r²SCAN run on AlAs (F-43m), Frank partial of vacancy type, Burgers vector 1/3⟨111⟩, line along ⟨110⟩, fault plane (111), lowest core structure found, dipole array with cores 17 Å apart (remark: not checked against measurements) finished: shortest Al–As bond at the As dislocation core = 2.40 Å, max. Al-As bond length, As core = 2.59 Å, shortest As–As bond in the As dislocation core = 2.49 Å, max. As-As bond length, As core = 2.54 Å